DFT results

A Zn atom (bonded to 4 O; 2.55 Å from the defect) at interstitial H (charge +1; as a hydroxyl; nearest metals In at 2.5 Å, Zn at 2.5 Å, Zn at 2.8 Å, In at 2.9 Å and In at 3.0 Å) in amorphous In-Ga-Zn oxide (In:Ga:Zn = 3:2:1) was studied in r2SCAN meta-GGA (remark: such values missed their lab check; a learned potential made the glass), where its C_Q(⁶⁷Zn) equals 17.3 MHz and its η (EFG) equals 0.53.

Within LAK on r2SCAN geometries, a Zn atom (bonded to 4 O at 1.94 to 2.07 Å) in amorphous GaZnO_x (Ga/Zn = 1/5) (no defects, quench #3) (remark: such values missed their lab check; a learned potential made the glass) is found to have a C_Q(⁶⁷Zn) of 34.0 MHz.

Within LAK on r2SCAN geometries, a Zn atom (bonded to 4 O at 1.98 to 2.05 Å) (the higher in coupling of 2 such) in amorphous InZnO_x (In/Zn = 1/3) (no defects, quench #7) (remark: such values missed their lab check; a learned potential made the glass) is found to have a C_Q(⁶⁷Zn) of 30.0 MHz.

Within r2SCAN with semicore states, a Zn atom (bonded to 4 O at 1.91 to 2.08 Å) in amorphous oxide with a metal composition of In:Ga:Zn = 2:1:3 (no defects, quench #6) (remark: such values missed their lab check; a learned potential made the glass) is found to have a C_Q(⁶⁷Zn) of -12.2 MHz.

Within HSE06 on r2SCAN geometries, a Zn atom (bonded to 4 O; 2.43 Å from the defect) at an O vacancy holding two H (charge +2; as one H on metal and a hydroxyl; the missing O was bonded to 4 In; nearest metals In at 2.1 Å, In at 2.3 Å, In at 2.3 Å, In at 2.6 Å and Ga at 3.5 Å) in amorphous oxide with a metal composition of In:Ga:Zn = 3:1:2 (remark: such values missed their lab check; a learned potential made the glass) is found to have a C_Q(⁶⁷Zn) of 16.4 MHz.

A Zn atom (bonded to 4 O; 2.86 Å from the defect) at interstitial H (charge -1; as H on metal; nearest metals In at 1.8 Å, In at 1.9 Å, Zn at 2.9 Å, In at 3.0 Å and In at 3.2 Å) in amorphous InZnO_x (In/Zn = 2/1) was studied in LAK on r2SCAN geometries (remark: such values missed their lab check; a learned potential made the glass; usually not the lowest form at this charge), where its C_Q(⁶⁷Zn) equals -23.0 MHz.

A Zn atom (bonded to 4 O; 3.17 Å from the defect) at an O vacancy holding two H (charge 0; as two H on metals; the missing O was bonded to 1 Ga and 3 Zn; nearest metals Ga at 1.8 Å, Zn at 2.1 Å, Zn at 2.2 Å, Zn at 3.1 Å and Zn at 3.2 Å) in amorphous GaZnO_x (Ga/Zn = 1/2) was studied in LAK on r2SCAN geometries (remark: such values missed their lab check; a learned potential made the glass; includes a lasting rearrangement of the glass), where its C_Q(⁶⁷Zn) equals -20.6 MHz.

Within LAK on r2SCAN geometries, a Zn atom (bonded to 4 O at 1.99 to 2.05 Å) in amorphous oxide with a metal composition of In:Ga:Zn = 1:3:6 (no defects, quench #7) (remark: such values missed their lab check; a learned potential made the glass) is found to have a C_Q(⁶⁷Zn) of -13.1 MHz.

A Zn atom (bonded to 4 O; to 5 O without the defect; 3.60 Å from the defect) at an O vacancy with one H 2.0 Å away (charge -1; as H on metal; the missing O was bonded to 3 Ga; the metals nearest to the vacant site are Ga at 1.2 Å, Ga at 1.5 Å, Ga at 2.9 Å, Ga at 3.3 Å and Ga at 3.5 Å) in amorphous GaZnO_x (Ga/Zn = 5/1) was studied in HSE06 on r2SCAN geometries (remark: such values missed their lab check; a learned potential made the glass; metals trap two of the electrons; includes a lasting rearrangement of the glass), where its C_Q(⁶⁷Zn) equals 25.2 MHz.

Within LAK on r2SCAN geometries, a Zn atom (bonded to 4 O; 3.10 Å from the defect) at an O vacancy with one H 4.8 Å away (charge -1; as H on metal; the missing O was bonded to 1 In and 2 Zn; the metals nearest to the vacant site are In at 1.4 Å, Zn at 2.0 Å, Zn at 2.5 Å, Zn at 3.1 Å and Zn at 3.3 Å) in amorphous oxide with a metal composition of In:Ga:Zn = 1:1:2 (remark: such values missed their lab check; a learned potential made the glass; metals trap two of the electrons, and in HSE06 such forms are almost never as stable as charge +1) is found to have a C_Q(⁶⁷Zn) of -20.9 MHz.

A Zn atom (bonded to 5 O at 1.92 to 2.39 Å) in amorphous oxide with a metal composition of In:Ga:Zn = 2:3:1 (no defects, quench #4) was studied in LAK on r2SCAN geometries (remark: such values missed their lab check; a learned potential made the glass), where its C_Q(⁶⁷Zn) equals 21.7 MHz.

A Zn atom (neighbours O at 1.92, 1.94 and 1.95 Å; H at 1.65 Å; nearest metal In at 2.90 Å; 1.65 Å from the defect) at an O vacancy holding one H (charge +1; as H on metal; the missing O was bonded to 3 In and 1 Zn; nearest metals Zn at 1.8 Å, In at 2.2 Å, In at 2.3 Å, In at 2.8 Å and In at 2.9 Å) in amorphous In-Zn oxide (In:Zn = 1:1) was studied in LAK on r2SCAN geometries (remark: such values missed their lab check; a learned potential made the glass), where its C_Q(⁶⁷Zn) equals -12.3 MHz and its η (EFG) equals 0.45.